Simulation summary

Within HSE06 on r²SCAN geometries, an In atom (bonded to 6 O; 3.90 Å from the defect) at an O vacancy (charge +2; the missing O was bonded to 1 In and 2 Zn; nearest metals In at 2.2 Å, Zn at 2.3 Å, Zn at 2.5 Å, In at 3.2 Å and In at 3.7 Å) in amorphous indium zinc oxide with an atomic In:Zn ratio of 5:1 (remark: such values missed their lab check, which had only other elements; a learned potential made the glass) is found to have a quadrupole coupling C_Q of ¹¹⁵In of 349 MHz.
Within HSE06 on r²SCAN geometries, an O atom (bonded to 1 In and 2 Zn at 1.88 to 2.09 Å) in amorphous In-Zn oxide (In:Zn = 1:1) (defect-free, quenched sample 7) (remark: such values missed their lab check; a learned potential made the glass) is found to have a quadrupole coupling C_Q of ¹⁷O of 2.10 MHz.
The V_N–O_N center in beta-Si₃N₄ (3-fold Si-coordinated N site (mean distance 1.73 Å) and 3-fold Si-coordinated N site (mean distance 1.74 Å), total magnetic moment 0 μB for q = +2 and 1 μB for q = +1, metastable configuration for q = +2) was studied in r²SCAN (remark: one charge is never the lowest (negative U); the pair isn't bound at some charges; such values missed their lab check), where its emission width at 0 K (electron capture at charge +2) equals 0.54 eV.
The etch step (*O)SiF3 + H(g) → *OH + SiF3(g) (H• breaking the last Si-O back bond, from the O side; once the site has reacted with 1 HF) on geminal-silanol-terminated α-quartz SiO₂(0001) (9.7 OH nm⁻²) (simulation box with 1.44 nm² in-plane area) was studied in RPBE//r²SCAN+rVV10 (remark: not checked against measurements), where its reaction energy (from the separated reactants to the separated products) equals -0.43 eV.
Within rev-vdW-DF2 on r²SCAN+rVV10 geometries, the reaction Si-O + H2S → Si-SH + H-O of one molecule with one Si-O bond in organosilicate glass (SiCOH) with one methyl group to three Si (modelled as Si30C10O55H30) (at one 1.62 Å bond picked as typical, with the attacked Si bonded to 4 O, and the leaving O to 2 Si at an angle of 136° to the bond) (remark: not checked against measurements; the glass is a bond-switching model) is found to have an energy of the molecule beside the bond before it reacts (relative to the free gas and the empty glass) of -0.40 eV.
One Kr atom in amorphous phase of MgSiO₃ (at one cell's bottleneck, in a ring of 4 Mg, 3 Si and 7 O atoms, centred 1.56 Å from the nearest atom of the undisturbed glass, closest contact Kr to O 2.58 Å) was studied in r²SCAN on r²SCAN+rVV10 geometries (remark: not checked against measurements; a learned potential made the glass; bonds of the glass change; a lower path may be missing), where its barrier to permeation (highest point of the easiest path through the glass, relative to the free gas) equals 4.27 eV and its barrier to diffusion (highest point of the easiest path through the glass, relative to the lowest site) equals 3.19 eV.
Within harmonic transition-state theory on rev-vdW-DF2, Si₂Cl₆* → SiCl₂SiCl₃* + Cl* on CoSi(100) (Co/Si-terminated) with 2.6 nm⁻² of preadsorbed N,N'-dimethylacetamidinate (1.56 nm² cell, Me-amd: N,N'-dimethylacetamidinate) (remark: this method missed its lab check on clean surfaces' barriers; the saddle has no imaginary mode on a rigid slab; may be too fast, as any rise to the separated fragments isn't counted) is found to have a log10 of the forward rate constant in s⁻¹ (200 °C) of 11.3, a log10 of the forward rate constant in s⁻¹ (300 °C) of 11.5, a log10 of the forward rate constant in s⁻¹ (400 °C) of 11.7 and a log10 of the reaction probability per collision from the gas (300 °C, if the layer doesn't block it) of 0.0.
The reaction Nb-O + H2S → Nb-SH + H-O of one molecule with one Nb-O bond in amorphous phase of Nb₂O₅ (in the product, at one 1.83 Å Nb–O bond picked for a low product, with the attacked Nb bonded to 5 O, and the leaving O to 2 Nb at 109° to the bond) was studied in r²SCAN+rVV10 (remark: a learned potential made the glass; other bonds change too; the attacked bond doesn't fully break), where its Bader charge of the attacked Nb equals 2.71 e, its Bader charge of the leaving O equals -1.31 e, its Bader charge of the molecule's S equals -0.45 e and its Bader charge of the transferred H equals 0.66 e.
Within DD-PBE0 on HSE06 geometries, Ru_Zr in monoclinic ZrO₂ (#14) (charge +2, spin 1, about C1 symmetry, nucleus: O with 1 Ru at 1.90 Å and 2 Zr at 2.21 to 2.22 Å, 1.9 Å from the atom with the most spin) (remark: the ground state is unsure) is found to have an isotropic ¹⁷O hyperfine coupling a of -7.53 MHz, an axial ¹⁷O hyperfine coupling b (A∥ = a + 2b) of -13.8 MHz, a quadrupole coupling eQVzz/h of ¹⁷O of -6.51 MHz and a net spin on the atom (in its Voronoi cell) of 0.220 electrons.
Al(Me-amd)(CH3)2 adsorbed on Rh(111) (Me-amd: N,N'-dimethylacetamidinate) was studied in detailed balance with unit sticking on r²SCAN+rVV10//rev-vdW-DF2 (remark: the same calculation in rev-vdW-DF2 missed its lab check on binding energies; some starts fell apart, so it may be short-lived; the slab's lower magnetic state isn't used), where its log10 of the desorption rate constant in s⁻¹ (400 °C) equals -1.1.
The reaction N-H* + Ti(NMe2)4 → N-Ti(NMe2)3* + HNMe2 (first ligand exchange) on GaN(10-10), with one NH2 on each top Ga and one H on each top N (0.99 nm² cell) was studied in r²SCAN+rVV10 (remark: this method missed its lab check on barriers; includes a rearrangement after desorption), where its overall barrier (largest rise from any state to a later one, desorption included) equals 0.79 eV.
the gas-phase abstraction Ru(dmbd)(CO)3 + O → Ru(CH3C(CH2)C(CH2)CH2)(CO)3 + OH (dmbd: 2,3-dimethylbutadiene) was studied in r²SCAN-D4//ωB97X-D3(BJ) (remark: the same calculation in ωB97M-V missed its lab check on transition metals' reaction enthalpies), where its reaction enthalpy at 298 K equals -67.3 kJ/mol.
Within r²SCAN with HSE06 band edges, Ir_Ga in GaAl₇N₈ (#8) (ordered alloy) is found to have a highest stable charge of 2 e.
Within TASK on r²SCAN geometries, InAlP2 (P-4m2) with Si on 1.56% of the P sites (3.4×10²⁰ cm⁻³) (ordered alloy, periodic array of neutral dopants, at the undoped r2SCAN lattice, no spin-orbit coupling) (remark: not checked against measurements; other states lie between the host-like edges; the band edge that is followed isn't the host's outermost in this method) is found to have a computed change in the band gap on doping (between the host-like band edges) of -0.037 eV.
Within r²SCAN ΔSCF on r²SCAN+rVV10 geometries, a surface Ru atom (bonded to H and 9 Ru; level with the adsorbate-free surface's top heavy atom; one of 2 alike) beside intact adsorbed Ta(NtBu)(NEt2)3 on bare Ru(0001) surface (coverage 0.63 × 10¹⁴ cm⁻²) (remark: its lab check passed, but had no case like this) is found to have a core-level Ru 3d5/2 binding energy (from the Fermi level, calibrated to one measured line) of 279.66 eV, a core-level Ru 3d5/2 binding-energy shift (relative to the substrate's own line) of -0.33 eV, an initial-state part of the Ru 3d5/2 shift (relative to the substrate's own line) of -0.28 eV and a final-state (screening) part of the Ru 3d5/2 shift (relative to the substrate's own line) of -0.05 eV.
Within RPBE//rev-vdW-DF2, the H-elimination step Mo((CH₃)₃CN)2(N(CH₃)₂)2* → Mo((CH₃)₃CN)2(CH₃NCH₂)(N(CH₃)₂)* + H* on an Mo(110) surface carrying 14.3 Si atoms nm⁻² (slab area 1.75 × 10⁻¹⁴ cm² per cell) is found to have an energy of the transition state relative to the gas-phase reactant of 2.59 eV.
Within r²SCAN, the N_2O≡Si• dangling bond with added F, near the Si₂N₂O/Si(001) interface (3.5 Å into the a-Si₂N₂O from interface 1) (remark: one site in one model; shallow levels aren't counted; a lower structure may be missing) is found to have a stable charge across the gap of Si of 0.00 e.
Within RPBE//r²SCAN+rVV10, the reaction Ni(tfac)* + Htfac(g) → Ni(tfac)2* + H* (on O) (tfac = trifluoroacetylacetonate) at a top Ni atom (originally bonded to 5 O) on bare NiO(100) (1.38 nm² cell) (remark: not checked against measurements; crowded by its periodic images) is found to have a reaction energy of the ligand's uptake of 0.05 eV.
Within PBEsol ΔSCF on HSE06 geometries, an O atom (bonded to 3 Si at 1.77 to 1.78 Å; 2.0 Å from the defect's centre; 5.9 Å into the amorphous SiO2 from the interface) at an O vacancy (charge +2; 5.7 Å into the amorphous SiO2 from the interface) in a stack of a-SiO₂ on a-InGaZnO₄ (model 2) (remark: atoms' shifts narrowly missed their lab check; one small model of the interface; atoms move off their sites) is found to have a core-level O 1s binding-energy shift (relative to the same atom without the defect) of 3.41 eV, an initial-state part of the O 1s shift (relative to the same atom without the defect) of 3.79 eV and a final-state (screening) part of the O 1s shift (relative to the same atom without the defect) of -0.38 eV.
Within LAK with a full core hole on r²SCAN geometries, an O atom (of a hydroxyl; neighbours Ga at 1.88 Å (which has 4 O), Zn at 2.07 Å (5 O), Zn at 2.27 Å (5 O); H at 1.001 Å; 1.0 Å from the defect) at interstitial H (charge +1; as a hydroxyl; nearest metals Ga at 2.2 Å, Zn at 2.4 Å, Zn at 2.5 Å, Zn at 2.6 Å and Ga at 2.7 Å) in amorphous gallium zinc oxide with an atomic Ga:Zn ratio of 1:1 (remark: such values missed their lab check; a learned potential made the glass) is found to have a shift of the onset of the O K-edge absorption (relative to the same atom without the defect) of 2.07 eV and a shift of the centroid of the O K-edge absorption (relative to the same atom without the defect) of 0.90 eV.
Within r²SCAN+rVV10//rev-vdW-DF2, Ni₂Al₃(101̄1), Al-terminated: cyclo[CCCHCHCH]* → CHCHCHCC* (remark: not checked against measurements) is found to have a reaction energy (each species adsorbed separately) of 0.56 eV.
the gas-phase abstraction reaction of B(CH₃)₃ with NH₂ to give B(CH₂)(CH₃)₂ and NH₃ was studied in ωB97X-D3(BJ), where its N-H distance (new bond in the second product) equals 1.01 Å, its N-H Mayer bond order (new bond in the second product) equals 1.00 and its Hirshfeld charge on the N in the second product equals -0.33 e.
Within ωB97X-D3(BJ), the transition state of the gas-phase ligand exchange Ga(C2H5)3 + SiH3N(CH3)2 → Ga(N(CH3)2)(C2H5)2 + SiH3CH2CH3 (singlet path) is found to have a Si-C distance (forming bond) of 2.23 Å and a Si-C Mayer bond order (forming bond) of 0.57.
An In atom (bonded to 3 C, and to O of the surface) of intact adsorbed InMe3 on clean m-HfO₂(001) (coverage 0.95 × 10¹⁴ cm⁻²) was studied in r²SCAN+rVV10 (remark: the surface is metastable, as it has a lower form), where its shortest bond length In-C equals 2.15 Å, its longest bond length In-C equals 2.48 Å, its bond length In-O (to the surface) equals 2.14 Å and its height above the adsorbate-free surface's top heavy atom equals 2.1 Å.
Within r²SCAN+rVV10, a neutral Pb atom on Si's site in unpassivated Si(111)-2×2 surface with silicon adatoms (slab model with a 1.54 nm² lateral cell) (remark: this method missed its lab check) is found to have a segregation energy from the sixth atomic layer to an adatom's place (negative if favourable) of -1.89 eV, a segregation energy from the sixth atomic layer to the top atomic layer (a site that bears an adatom) (negative if favourable) of -0.97 eV, a segregation energy from the sixth atomic layer to the top atomic layer (a threefold site) (negative if favourable) of -1.31 eV, a segregation energy from the sixth atomic layer to the second atomic layer (negative if favourable) of -0.54 eV and a segregation energy from the sixth atomic layer to the third atomic layer (negative if favourable) of -0.27 eV.
Within ωB97X-D3(BJ), the saddle point on the gas-phase silylation path Mo(N(CH₃)₂)4 + SiH₂Cl₂ → Mo(N(CH₃)₂)3(SiHCl₂) + HN(CH₃)₂ (2-step reaction in the singlet state, step 2) is found to have a H-N distance (bond that the reaction forms) of 1.07 Å and a H-N Mayer bond order (bond that the reaction forms) of 0.74.
The reaction O-H* + InMe3 → O-InMe2* + CH4 (first ligand exchange) on α-Al₂O₃(0001) hydroxylated to 5.1 terminal OH/nm² and 5.1 bridging OH/nm² (simulation box cross-sectional area: 1.37 nm2) was studied in r²SCAN+rVV10 (remark: this method missed its lab check on barriers), where its activation barrier (from the adsorbed state) equals 0.53 eV, its transition-state energy (relative to the separated reactants) equals -0.40 eV and its reverse barrier (from the adsorbed products) equals 1.65 eV.
Within r²SCAN, K migration by the vacancy mechanism in IrAl (Pm-3m) (on Ir's site, paired with a vacancy of Ir) (remark: this method missed its lab check; the ideal crystal is unstable in this method; an upper bound) is found to have an activation energy of diffusion at a fixed vacancy concentration of 4.66 eV.
Within ωB97M-V//ωB97X-D3(BJ), the gas-phase dissociation Co(acac)(C4H6)⁺ → Co(C4H6)⁺ + acac (acac: acetylacetonato, ligand: butadiene) (remark: not checked against measurements; a ground state's spin is unsure) is found to have a dissociation energy at 0 K of 4.07 eV.
Pd on Ti's site in rutile TiO2 (P42/mnm) (net spin 0 μB at charge 0 and 1 μB at charge -1) was studied in r²SCAN + one-dimensional multiphonon theory with HSE06 coupling (remark: depends on the cell's size; the host also self-traps holes; other routes probably dominate; such values missed their lab check badly, and real capture can be far faster), where its direct multiphonon capture cross-section at 300 K (hole capture at charge -1) equals 1.2e-19 cm².
Within ωB97M-V/SMD//B3LYP-D4, the reaction in which aqueous acid, as H₃O⁺, hydrolyzes the Ge–N bond of a GeF₃-NH₂ cluster mimicking an oxidized germanium nitride surface (microsolvated by 3 extra waters, 1 mol/L etchant, associative route) (remark: this method missed its lab check) is found to have a Gibbs energy barrier at 25 °C (largest rise from the reactants or any minimum reached first) of 101.1 kJ/mol and a log10 of the Eyring rate per bond in s⁻¹ (25 °C, 1 mol/L of etchant) of -4.9.
Within r²SCAN, cobalt interstitial in amorphous Al₃O₃N (q = 0, cell-to-cell mean) (remark: a learned potential made the glass) is found to have a Bader charge of Co (at the start of migration) of -0.07 e, a net spin moment (at the start of migration) of 1 μB, a distance from Co to its nearest atom (at the start of migration) of 1.89 Å and a strain energy of the glass (at the start of migration) of 2.25 eV.